Li2In2Te3S (C2) by PET-OMAD-S (machine-learned potential) => formation energy per atom -0.66 eV/atom
In4NPBi2 (P3m1), at 2 GPa by GGA-PBEsol => cell volume per atom 24.3 A^3/atom
Co2PtPd (P4/mmm) by SevenNet-l3i5 (machine-learned potential) => G_VRH 78.93 GPa, Young's modulus (Voigt–Reuss–Hill average) 207.8 GPa, c11 331.8 GPa, c12 77.48 GPa, c13 149.0 GPa, c33 285.5 GPa
BaPb2Te3 (P-3m1), +0.5% biaxial strain in the (0001) plane by rMS-RPBEl => cell volume per atom 38.4 A^3/atom
Ti2FeRuCo2Al2 (P-4m2) by WC => density of states N(E) averaged over approximately EF ± 0.2 eV 0.121 states/eV per atom
LuNbCo4 (F-43m) by MACE-MPA-0 (machine-learned potential) => formation energy per atom -0.17 eV/atom
Sb4SSeTe4, two-dimensional structure by GGA-PBEsol (remark: doubtful) => E_vac − E_CBM 4.10 eV
LaCr2Si2 (I4/mmm) by GGA-PBEsol (remark: not the ground state; doubtful) => net spin moment 0.82 μ_B/atom